Computed values

formula & case & theory & remark & result \\
\hline
hydroxylated (101) surface of α-cristobalite SiO2, 4.9 OH nm⁻², all single silanols & reaction O-Ru(C5H5)(CO)2* + H2O → O-Ru(OH)(CO)2* + CpH (co-reactant's ligand exchange; following O-H* + RuCpEt(CO)2 → O-Ru(C5H5)(CO)2* + C2H6; the grafted Ru is bonded to one O of the surface), 1.63 nm² slab cell & rev-vdW-DF2//r2SCAN+rVV10 & r2SCAN+rVV10 missed its lab check on barriers; the path ends above the lowest product, and the step's own rise may be far lower & overall kinetic barrier for reaction and desorption (largest cumulative climb between any state and a later one) 2.89 eV \\
the aqueous oxidation of the Si-B bond of SiF3-BH3⁻ (a cluster model of boron-doped silicon) by peracetic acid & 3 further explicit waters, etchant at 1 mol/L, multistep oxidation & ωB97M-V/SMD//B3LYP-D4 & this method missed its lab check & maximum Gibbs energy rise from the reactants or any minimum to a later transition state at 25 °C 116.4 kJ mol⁻¹; log10(k_Eyring/s⁻¹) per bond at 25 °C with 1 mol/L etchant -7.6; per-bond log_10(k_TST/L mol⁻¹ s⁻¹) at 25 °C in the dilute limit -7.6 \\
antipolar Pbca HfO2 (001) slab in vacuum (6 cation layers) & La in the cation layer nearest the surface, 2 La-for-Hf substitution and 1 missing O per 52 Å² cell, nothing adsorbed, axes of the 10.0 × 5.2 × 5.0 Å cell & r2SCAN on r2SCAN+rVV10 geometries & the same calculation in r2SCAN+rVV10 missed its lab check & segregation energy, E(La at site) − E(La at slab centre) -1.191 eV per La \\
near-interface H interstitial in Al2O3/Ge(001) & 0.3 Å into the Ge from interface 2, the lower (001) face of Ge against Al2O3, bonded to 1 O at charge +1, bonded to 1 O at charge -1 & DFT-HSE06 & one site in one model; its rebonding leaves an atom further out short of a bond; the H stays a proton, with its electrons on the stack's own atoms; its depth differs with its charge; this method missed its lab check & defect effective U parameter centered on charge state 0 -3.76 eV \\
Co interstitial in a-Nb2O5 & most stable site in each amorphous cell, cell-averaged & DD-PBE0 on r2SCAN geometries & not checked against measurements; a learned potential made the glass; charge or spin leaves the guest in some cells; an electronic state is unsure & charge-state transition level (2+/0) referenced to the VBM 4.04 eV \\
hafnon (hafnium silicate) & La_Hf–H_i, spin-1/2 center with charge -1 and roughly C1 symmetry & DD-PBE0 on HSE06 geometries & this charge is never the stable one & net spin magnetization summed over all H sites 0.60 electrons; net spin magnetization summed over all Hf sites 0.02 electrons; net spin magnetization summed over all La sites 0.00 electrons; net spin magnetization summed over all O sites 0.38 electrons; net spin magnetization summed over all Si sites 0.00 electrons \\
H3PO4-aided breaking of the Si-Si bond by H2O under aqueous conditions in silicon modeled as the cluster Si(SiH3)3-SiH3 & 3 additional explicit water molecules, 1 M etchant, associative mechanism & ωB97M-V/C-PCM//B3LYP-D4 & this method missed its lab check & maximum Gibbs energy rise from the reactants or any minimum to a later transition state at 25 °C 189.0 kJ mol⁻¹; log10(k_Eyring/s⁻¹) per bond at 25 °C with 1 mol/L etchant -20.3 \\
amorphous indium zinc oxide with an atomic In:Zn ratio of 1:3 & In atom (bonded to 6 O; 3.24 Å from the defect) at an O vacancy (charge +2; the missing O was bonded to 1 In and 3 Zn; nearest metals Zn at 2.3 Å, In at 2.3 Å, Zn at 2.6 Å, Zn at 2.7 Å and Zn at 2.7 Å) & LAK on r2SCAN geometries & such values missed their lab check, which had only other elements; a learned potential made the glass; the sign means little, as η is near 1 & nuclear quadrupole interaction constant C_Q(¹¹⁵In) 183 MHz \\
aluminum nitride (AlN) & point defect Sr_Al, total spin moment of 2 μB in the +1 charge state and 1 μB in the 0 charge state & DD-r2SCAN & - & charge-state transition level (1+/0) referenced to the VBM 1.28 eV; charge-state transition level (1+/0) under the CBM 5.37 eV \\
ferroelectric orthorhombic hafnium oxide & Al_Hf–F_O, charge +1, spin 1/2, on the O site with 3 Hf at a mean 2.10 Å, about C1 symmetry, nucleus: Al with 5 O at 1.88 to 1.98 Å, part of the defect, 1.89 Å from the atom with the most spin & r2SCAN on HSE06 geometries & a lower, rearranged state exists; the electron may be partly the host's own; the isotropic part lacks core polarization & ²⁷Al Fermi contact coupling A_iso -31.1 MHz; ²⁷Al anisotropic hyperfine constant b (A∥ = a + 2b) 0.61 MHz \\
reaction SiBrCl2* → SiCl2* + Br* on Si-terminated ZrSi2(021) (axes c < a < b) & - & harmonic transition-state theory on rev-vdW-DF2 & this method missed its lab check on barriers & 200 °C forward rate constant, log10(k/s⁻¹) 9.8; 300 °C forward rate constant, log10(k/s⁻¹) 10.3; 400 °C forward rate constant, log10(k/s⁻¹) 10.6; log10 of the backward rate constant in site⁻¹ s⁻¹ at 300 °C and unit coverages 3.4 \\
ferroelectric lithium tantalate & point defect Ni_i, Δμ_i = 0 for all elements, relative to the elemental phases & DFT-HSE06 & a lower state may be missing; a hybrid suits this metal reservoir poorly; not checked against measurements & formation energy for E_F in the middle of the band gap -0.57 eV \\
pristine CoSi2(111) terminated by a complete Si–Co–Si triple layer & C atom (bonded to 3 C and O) of intact adsorbed tBuOH, θ = 0.91 nm⁻² & r2SCAN on r2SCAN+rVV10 geometries & - & C Bader charge (ground state) 0.35 e; final-state partial charge on C from Bader analysis, including the charge of the core hole -0.67 e; increase in the adsorbate's Bader electron population with the core hole (an overestimate of the charge transfer) 0.51 \\
gas-phase silyl group transfer between SnCl2 and SiH2Cl2 producing Sn(SiHCl2)Cl and HCl & - & transition-state theory with Eckart tunneling on PW6B95-D3(BJ)//ωB97X-D3(BJ) & not checked against measurements & common logarithm of the high-pressure limiting rate coefficient in cm³ molecule⁻¹ s⁻¹ at 100 °C -32.5; common logarithm of the high-pressure limiting rate coefficient in cm³ molecule⁻¹ s⁻¹ at 200 °C -28.7; common logarithm of the high-pressure limiting rate coefficient in cm³ molecule⁻¹ s⁻¹ at 300 °C -26.2; common logarithm of the high-pressure limiting rate coefficient in cm³ molecule⁻¹ s⁻¹ at 400 °C -24.4 \\
monoclinic gallium oxide & point defect K_Ga, charge -1, spin 1/2, on the Ga site with 6 O at a mean 2.00 Å, about C1 symmetry, nucleus: Ga with 6 O at 1.95 to 2.08 Å, 2.08 Å from the atom with the most spin & PBEsol on HSE06 geometries & this charge is never the stable one; the isotropic part lacks core polarization & Fermi contact term for ⁶⁹Ga -32.6 MHz; dipolar hyperfine coupling T(⁶⁹Ga) (A∥ = A_iso + 2T) -0.36 MHz \\
reaction Ni(CH2CHCH)(Cp)* → Ni(Cp)* + CH2CHCH* on Ni/Si-terminated NiSi(010) (axes b < a < c) & - & r2SCAN+rVV10//rev-vdW-DF2 & the same calculation in rev-vdW-DF2 missed its lab check; an adsorbate's ring lies on the surface, and has nearly left its metal & transition-state energy relative to the adsorbed reactant 0.71 eV \\